Calculations on the reaction In(CH3)3(g) → In(CH3)2* + CH3* (dissociative adsorption; In(CH3)2 goes to the Si rest atom and CH3 to the Si adatom) at an adatom and the nearest rest atom (bare Si and bare Si) on 2×2 adatom structure of clean Si(111) (surface supercell of 1.54 nm²) with rev-vdW-DF2//r²SCAN+rVV10 (remark: not checked against measurements) yield an adsorption energy prior to reaction, negative for binding of -1.05 eV and an E(product) − E(separated reactants) of -2.58 eV.

Calculations on the etch step (*NH)Si(CH3)3 + H2O(g) → *NH2 + Si(CH3)3(OH)(g) (H2O breaking the last Si-N back bond) on (101) surface of α-cristobalite SiO2 with a single-silanol density of 4.9 nm⁻² (in-plane cell area of 1.63 nm²) with rev-vdW-DF2//r²SCAN+rVV10 (remark: not checked against measurements) yield a pre-reaction adsorption energy (negative = favorable) of -0.66 eV, a reaction energy from separated reactants to separated products of 0.15 eV, an energy of reaction for the most favourable site examined, with reactants and products at infinite separation of -0.12 eV and an energy change on forming the adsorbed products from the separated reactants of -0.47 eV.